Simulation summary

Fe₆GaBi (space group P6̄m2) by PBE -> DOS near EF (about ±0.4 eV) 0.665 states/eV per atom, spin polarisation near the Fermi level -14.21 %, largest on-site spin moment 2.377 μ_B
Hf₄ZrTiN₆ (space group Cm) by PBEsol -> enthalpy of formation -1.96 eV per atom
Al₂H₃P₃O₉ (space group P6₃/m), Cl_O defect (2-fold site), 1 in 18 by PBE+D3 -> net spin magnetic moment per cell 1 μ_B, largest on-site spin moment 0.569 μ_B
GeSi4C (space group P3m1) by GFN1-xTB (tight binding) -> DOS near EF (about ±0.4 eV) 0.094 states/eV per atom